Calculated properties

With r²SCAN, we obtain for ordered Si0.5Ge0.5 (Cm) a calculated VBM–CBM gap of 0.65 eV. As measured, Si0.5Ge0.5 (alloy, amorphous) has an optical gap of 1.43 eV (film, hydrogenated a-Si,Ge:H, about 50 at.% Ge, magnetron sputtered, Tauc plot).